Computed values

We ran ωB97M-V without VV10//ωB97X-D3(BJ) on gaseous SiMe3F (name: fluorotrimethylsilane) and found that its total dipole moment is 1.83 D.
We ran PBEsol on perovskite SrTiO3 ((111) film at -2% biaxial strain, space group P-1, pseudocubic axes a ≤ b ≤ c) (remark: the same calculation in PBEsol on the r2SCAN+rVV10 structure missed its lab check) and found that its high-frequency dielectric constant along a is 6.29, its high-frequency dielectric constant along b is 6.30 and its optical dielectric constant along the c axis is 6.29.